DFT results

compound & system & functional & remark & result \\
\hline
aqueous oxidation of the Si-Si bond of SiH-Si under the dimer of a nine-atom cage cut from Si(100) and capped with H (a cluster model of silicon) by H2O2 & microsolvated by 3 additional H2O, c(etchant) = 1 mol/L, oxidation in multiple steps & ωB97M-V/C-PCM//B3LYP-D4 & this method missed its lab check; the change with temperature is unreliable & log10 of the Eyring rate per bond in s⁻¹ (80 °C, 1 mol/L of etchant) -9.2 \\
aqueous Si(OH)$_3$-OSiH$_3$ + HF + H$_3$O⁺ reaction (Si–O cleavage, SiO$_2$ cluster model) & 3 additional explicit water molecules, 1 M preassociated etchant, associative pathway & DLPNO-CCSD(T)/CBS//B3LYP-D4 plus ωB97M-V/SMD solvation & this method missed its lab check; the change with temperature is unreliable & log10 of the Eyring rate per bond in s⁻¹ (80 °C, 1 mol/L of preassociated etchant) 0.8 \\